With DFT-LDA, we obtain for the neutral point defect Au_Bi in tetragonal BiSnAg2Au2 [I4mm, no. 107] (30-atom cell, μi = μi(pure element)) (remark: doubtful: it includes the strain energy of another functional's geometry) a formation enthalpy of 0.75 eV.